DFT results

Sn3Zn4CdHg3PbO16 [P1] by r²SCAN, without spin-orbit coupling, over all directions -> m_e* 0.17 m_0
β-TeO3 by HSE06 with spin-orbit coupling where it matters, over all directions -> m_e* 0.51 m_0